* Ti-doped Si₃Ge (P-4m2, 2.08% of Si sites substituted, 7.5×10²⁰ cm⁻³), ordered alloy, periodic array of neutral dopants, site beside 2 Si and 2 Ge, at the undoped r2SCAN lattice, no spin-orbit coupling: HSE06 on r2SCAN geometries (remark: not checked against measurements) mean energy of the Ti d level in the conduction band (above the valence band edge) 1.78 eV, bottom of the Ti d level in the conduction band (above the valence band edge) 1.21 eV, top of the Ti d level in the conduction band (above the valence band edge) 2.53 eV, filling of the Ti d level in the conduction band 0.0 %, share on Ti of the Ti d level in the conduction band 46 %